W2Co3Ni3 (R32, no. 155) by r²SCAN => total magnetic moment per atom 0.00 μB/atom
VCrFe2 (Cmm2, no. 35) by r²SCAN => total magnetic moment per atom 0.00 μB/atom
Ra3TiTa2O9 (P-1, no. 2) by r2SCAN+U => total magnetic moment per atom 0.00 μB/atom
Cs2UF6 (P-3m1, no. 164) by r2SCAN+U => total magnetic moment per atom 0.22 μB/atom
Li6VCl8 Suzuki phase by r2SCAN+U => total magnetic moment per atom 0.00 μB/atom
Hf6CrTe2 (P-62m, no. 189) by r²SCAN => total magnetic moment per atom 0.00 μB/atom
Sr2CaCu6(BO3)6 (C2, no. 5) by r2SCAN+U => total magnetic moment per atom 0.00 μB/atom
Rb2RuCl2F4 (C2/m, no. 12) by r2SCAN+rVV10 => total magnetic moment per atom 0.00 μB/atom